DFT results

Task: estimate the r2SCAN+rVV10 result for the removal of one surface atom as Al(g) on bare Al(110) following nitrogen adsorption, 2.2 × 10¹⁴ cm⁻² N added (surface area of 0.90 nm² per cell) (remark: not checked against measurements; a rebuilt layer, which a real surface needn't reach; an upper bound).
Answer: lowest removal energy found among the sites, with any ligands supplied by the surface 3.89 eV

Task: estimate the RPBE//rev-vdW-DF2 result for adsorbed CNC(CH₂)NC on Rh(111) (remark: the same calculation in rev-vdW-DF2 missed its lab check).
Answer: formation energy (gas-phase references: CH₄, NH₃, H₂) 7.54 eV